Calculated properties

the reaction HCOOH* → HCOO* + H* on Rh(211) precovered with 5.6 Cl per nm², 1.07 nm² cell | RPBE//rev-vdW-DF2 (remark: not checked against measurements) | ΔE of reaction with adsorbates at infinite separation: 0.27 eV
RuSi (ruthenium monosilicide) (space group Pm-3m), vacancy-assisted sodium migration, Si-site substitutional–vacancy pair, vacancy also on the Si site | RPBE on r2SCAN geometries (remark: not checked against measurements; may not be converged with the cell's size) | vacancy–solute binding energy, positive for attraction: -0.30 eV
Si2N2O (disilicon dinitride oxide) (space group Cmc21), silicon vacancy defect, lowest formation energy configuration for each q | r²SCAN (remark: a doubtful state; the supercell may bias an open shell's anisotropy; not checked against measurements) | rate of change of the formation energy with equibiaxial tensile strain in (001), charge +1, Fermi level at the top of the valence band: 362 meV/% | ∂E_form/∂ε for [100] uniaxial loading with free lateral relaxation, tensile strain positive, charge +1, Fermi energy at the VBM: 42 meV/%
diamond (carbon), substitutional sodium atom, total spin moment of 2 μB in the +1 charge state and 3 μB in the 0 charge state, with a metastable structure in the +1 charge state | HISS (remark: may be a broken-symmetry spin state; this method missed its lab check) | (+1/0) charge transition level above the VBM: 2.00 eV | (+1/0) charge transition level below the CBM: 4.02 eV
alpha-quartz germanium dioxide (space group P3121), aluminum-for-germanium substitution, charge +1, spin 1, about C2 symmetry, nucleus: O with 1 Al at 1.84 Å and 1 Ge at 1.86 Å, with the most spin, mean of 2 alike | PBEsol on HSE06 geometries | isotropic ¹⁷O HFCC: -10.1 MHz | anisotropic ¹⁷O hyperfine coupling constant b (A∥ = a + 2b): -42.1 MHz | oxygen-17 quadrupole coupling constant (QCC): -7.04 MHz | spin density integrated over the atom's Voronoi cell: 0.582 electrons
MoI4* → MoI3* + I* on Mo3Si(110), Si-terminated, 3.7 N(CH3)2 nm⁻² precoverage, cell cross-section 1.35 nm^2 | harmonic transition-state theory on optB88-vdW//rev-vdW-DF2 (remark: the same calculation in rev-vdW-DF2 missed its lab check on clean surfaces' barriers; the layer rearranges into a higher form than its reference, and a lower one may exist; the barrier may be too high, as the path starts above the reactants' lowest state; the search may have missed a lower arrangement of the layer; may be too fast, as any rise to the separated fragments isn't counted) | log₁₀ of the forward rate constant kf (s⁻¹) at 200 °C: 1.7 | log₁₀ of the forward rate constant kf (s⁻¹) at 300 °C: 3.6 | log₁₀ of the forward rate constant kf (s⁻¹) at 400 °C: 4.9
one Ag adatom on strained Mo(110) (εxx = εyy = +1.5%) | r2SCAN+rVV10 (remark: this method missed its lab check on metal adatoms) | E_ads (vs. isolated atom, negative = bound): -3.061 eV
Si(100)-(2×1), with one F on each dimer atom, recoil ejection of Si from the surface, kick along the outward normal to the Si atom, which has 4 Si-Si bonds to the surface and lies 2.71 Å below the highest atom, 1.18 nm² cell at 0 K | r²SCAN | mean length of the Si-Si bonds anchoring it to the surface, before the kick: 2.36 Å
O vacancy plus N close to the interface between orthorhombic-phase Hf0.5Zr0.5O2(100) and amorphous Al2O3, 0.7 Å from interface 1 on the amorphous Al2O3 side | HSE (remark: one site in one model; the defect moves or rebonds away from this site; includes a wider rearrangement of the stack; this method missed its lab check) | defect charge transition energy (+2/+1) above the valence band edge of orthorhombic Hf0.5Zr0.5O2: 1.87 eV | defect charge transition energy (+1/-1) above the valence band edge of orthorhombic Hf0.5Zr0.5O2: 2.69 eV
reaction intermediate for cleavage of the Sn–O bond in Sn(OH)3-OSn(OH)3 (SnO2 cluster model) by H3PO4 in aqueous solution, 4 further explicit waters, etchant at 1 mol/L, a path on which the metal first binds the new group; at this point: with the bond whole and a new group other than water on the metal | B3LYP-D4/C-PCM | length of the Sn–O bond to the leaving group: 2.138 Å
amorphous SiO2 with 4.1 OH per nm², band of the Si-O stretch of OH bonded to Si (mixed with the bend of OH bonded to Si; motion of the slab's own bonds; the higher in wavenumber of 2 such; one mode per cell) at the reacting site after the step O-H* + O-SiMe2(NMe2)* → (O)2SiMe2* + HNMe2 (earlier: SiMe2(NMe2)2 binds at O-H and loses NMe2 as HNMe2), 1.5 nm² cell | r2SCAN+rVV10 (remark: one small patch, and a learned potential made the glass; the product may have lower forms) | average bond length for the stretching mode: 1.602 Å | Cartesian spring constant between the bonded atoms along the internuclear axis: 31.0 eV/Å² | proportion of the band due to the named motion: 39 %
C₃≡Si• defect near the nitrided SiO2/4H-SiC interface on the (0001) and (000-1) faces, 0.7 Å into the 4H-SiC from interface 1, the Si face, (0001), of 4H-SiC against nitrided SiO2, total charge 0, reaction: Si-H + NH3 → Si-NH2 + H2 | HSE (remark: one path at one site in one model; an end point may not be fully relaxed; the path dips below its start; not checked against measurements) | E_rel of the initial state (ref. charge-neutral passivated site alone and free NH3): 1.15 eV
a shorted capacitor of polar (Pca21) Hf0.5Zr0.5O2 (001) between Ni(001) electrodes, 4 cation planes thick, ordered alloy, fcc Ni strained to fit the film, abrupt single-domain model, polarization counted from cubic fluorite, at the interface that the polarization points toward | r2SCAN+rVV10 (remark: not checked against measurements) | 2D density of O(film)···Ni(electrode) close contacts: 9.5 per nm² | smallest interatomic separation between film-side O and electrode-side Ni: 1.98 Å | average O(film)–Ni(electrode) contact distance: 2.03 Å | 2D density of Hf(film)···Ni(electrode) close contacts: 13.3 per nm² | smallest interatomic separation between film-side Hf and electrode-side Ni: 2.54 Å | average Hf(film)–Ni(electrode) contact distance: 2.85 Å
C on O's site with added H near the interface of amorphous SiO2 on amorphous InGaZnO4, 1.2 Å into the amorphous SiO2 from interface 1 | HSE (remark: one site in one model) | total spin moment in charge state 0: 1 Bohr magnetons | Hirshfeld spin moment of the C atom carrying the most spin, charge state 0: 0.60 Bohr magnetons
a-InGaZnO (In:Ga:Zn = 1:2:1), O atom (bonded to 2 In and 2 Zn; 3.09 Å from the defect) at interstitial H (charge -1; as a hydroxyl; nearest metals Zn at 2.5 Å, Zn at 2.5 Å, Ga at 2.6 Å, Ga at 2.6 Å and Ga at 2.9 Å) | r²SCAN (remark: not checked against measurements; a learned potential made the glass; metals trap two of the electrons, and in HSE06 such forms are almost never as stable as charge +1; includes a lasting rearrangement of the glass; without the cell's charged background, about 0.2 eV higher per unit of positive charge; with the core hole its sign may differ) | O 1s binding energy shift in the initial-state approximation, relative to the O mean in the pristine film: -0.28 eV | initial-state ΔBE(O 1s) vs. the same atom without the defect: -0.08 eV
H diffusion along the Σ9 (221)[1-10] STGB in fcc Ir | RPBE (remark: the same calculation in r2SCAN missed its lab check) | E_segr vs the solute in its ground-state site in bulk Ir (<0 = bound): -0.78 eV
COOH on ruthenium(0001) with a chd precoverage of 1.3 per nm², 1.59 nm² cell, chd: 1,3-cyclohexadiene | RPBE//rev-vdW-DF2 (remark: the same calculation in rev-vdW-DF2 missed its lab check on clean surfaces; the search may have missed a lower arrangement of the layer) | reaction energy to form it from the gases H2O, CH4 and H2: 2.01 eV
ferroelectric lithium tantalate (space group R3c), rhenium-for-lithium substitution | HSE (remark: this charge state isn't settled) | d_min(Re–O), q = +6: 1.78 Å | Re dopant offset from the lattice site at q = +6: 0.21 Å | d_min(Re–O), q = +5: 1.78 Å | Re dopant offset from the lattice site at q = +5: 0.21 Å | d_min(Re–O), q = +4: 1.87 Å | Re dopant offset from the lattice site at q = +4: 0.22 Å
amorphous AlN, reaction Al-N + H2S → Al-SH + H-N of one molecule with one Al-N bond, at one 1.9 Å bond picked as typical, with the attacked Al bonded to 4 N, and the leaving N to 4 Al at angles of 112°, 116° and 121° to the bond | PBE0-D3(BJ) on r2SCAN+rVV10 geometries (remark: a learned potential made the glass) | calculated HOMO–LUMO gap at Γ of the initial molecule-free cell: 4.45 eV
V2AlC (vanadium aluminum carbide) (space group P63/mmc), scandium-for-aluminum substitution | r²SCAN (remark: not checked against measurements) | heat of solution of scandium (references: bulk Sc and bulk Al): 0.96 eV
W2C (ditungsten carbide) (space group P-31m), vacancy-assisted iridium migration, W-site substitutional–vacancy pair, vacancy also on the W site | r²SCAN (remark: not checked against measurements; activation energies built on it missed their lab check) | migration energy along [001]: 2.98 eV | upper limit on the migration energy for diffusion in all three dimensions: 3.26 eV | E_saddle,max (solute hops) − E_min (solute–vacancy pair): 2.13 eV
Si3H8(ads) → SiH3SiHSiH3(ads) + H(ads) on Si-terminated CoSi2(111) at an EtCp precoverage of 3.4 nm⁻², cell cross-section 1.49 nm^2 | rev-vdW-DF2 (remark: this method missed its lab check on clean surfaces' barriers; the layer has a lower arrangement that the search missed) | Ea from the adsorbed reactant: 1.94 eV | apparent activation barrier, referenced to the gas-phase reactant: 1.49 eV
HfSiO4 (hafnium silicate) (space group I41/amd), yttrium–vacancy complex (Y_Hf–Vac_O), lowest formation energy configuration for each q | HSE (remark: not checked against measurements) | lowest eigenvalue of the elastic dipole tensor in charge state -1, with the Fermi level at the VBM (positive for lattice expansion): 3.1 eV | intermediate principal value of the force dipole tensor (elastic dipole, positive for dilation of the crystal) in the -1 charge state, EF at the valence band top: 8.2 eV | maximum principal elastic dipole, charge -1, EF − E_VBM = 0 (positive for expansion): 8.9 eV
single layer of SnS-type PbS, relaxed from a polar initial structure | DFT-LDA (remark: not checked against measurements; it has no polar well) | armchair lattice parameter aac: 4.125 Å | zigzag lattice constant: 4.124 Å | separation of the two outermost atomic planes: 2.82 Å | polar shift of the metal sublattice along the armchair direction: 0.000 Å
a-InGaZnO (In:Ga:Zn = 1:4:1), O atom (bonded to 3 Ga and 1 Zn; 2.97 Å from the defect) at an O vacancy holding one H (charge -1; as H on metal; the missing O was bonded to 1 In, 2 Ga and 1 Zn; nearest metals Zn at 2.1 Å, In at 2.2 Å, Ga at 2.2 Å, Ga at 2.8 Å and Zn at 3.1 Å) | LAK on r2SCAN geometries (remark: such values missed their lab check; a learned potential made the glass; it may ionize in a larger cell; metals trap two of the electrons, and in HSE06 such forms are almost never as stable as charge +1) | ¹⁷O quadrupole coupling C_Q (eQV_zz/h): -3.34 MHz
aqueous H2O2 + NH3 oxidation of the Si–H bond of SiF3-H, +3 explicit H2O, [preassociated etchant] = 1 M, stepwise oxidation | DLPNO-CCSD(T)/CBS//B3LYP-D4 plus ωB97M-V/SMD solvation (remark: this method missed its lab check; no saddle was found, so a constrained structure stands in for it) | ΔG_TS1 referenced to the separate reactants (Si–O bond making and H transfer, T = 25 °C): 34.0 kJ/mol
rhombohedral LaAlO3 (space group R-3c), interstitial Co | r2SCAN with HSE06 band edges (remark: a lower state may be missing; a further charge may be stable) | highest thermodynamically stable charge state: 3 e | minimum stable charge state: 0.00 e
h-boron nitride, boron vacancy defect, N↑ − N↓ equivalent to 1 μB at q = 0 and 2 μB at q = -1 | DD-r2SCAN (remark: may be a broken-symmetry spin state) | generalized coordinate change ΔQ, charge states 0/-1: 0.79 amu^½ Å | largest shift in atomic position between the relaxed 0 and -1 charge states: 0.10 Å
clean Cu(110), ordered monolayer of the carboxylic acid C19H38O2 (R-COOH → RCOO* + ½ H2, R = octadecyl), 5.58 molecules/nm², 1 per cell | rev-vdW-DF2 (remark: this kind of calculation missed its lab check; such changes were mostly too negative; a thicker slab binds a little more weakly) | work function change upon coating: -0.13 eV
amorphous In-Ga-Zn oxide (In:Ga:Zn = 1:3:2), Zn atom (bonded to 4 O; 2.69 Å from the defect) at an O vacancy holding two H (charge +2; as one H on metal and a hydroxyl; the missing O was bonded to 2 Ga and 2 Zn; nearest metals Zn at 1.5 Å, Ga at 1.9 Å, Zn at 2.2 Å, Ga at 2.3 Å and Ga at 3.3 Å) | HSE06 on r2SCAN geometries (remark: such values missed their lab check; a learned potential made the glass) | ⁶⁷Zn quadrupole coupling C_Q (eQV_zz/h): 31.3 MHz
Si3N4 (amorphous, rearranged, with NH2 and NH), one impact of a neutral 25 eV H atom, normal incidence (θ = 0°), target point 0.1 Å from the highest Si atom, passing 0.60 Å from H 0.7 Å above the top and 0.66 Å from N at top level, slab held at 0 K, depth below the uppermost host atom (negative values above it) | r2SCAN molecular dynamics (remark: one trajectory, not a mean; a learned potential made the glass) | depth z of the projectile 22.2 fs into the simulation: -0.69 Å
P6_3mc InN with a substitutional S_N concentration of 8.9×10²⁰ cm⁻³ (2.78% of N sites), neutral dopants in a periodic supercell, undoped r2SCAN lattice parameters, without SOC | r²SCAN (remark: not checked against measurements) | height of the Fermi level above the conduction band bottom for rigid-band doping of the pure crystal to the same free-electron density: 1.582 eV | density of states at EF with the host bands unperturbed and EF shifted to give the same electron concentration: 1.7e+21 per eV per cm³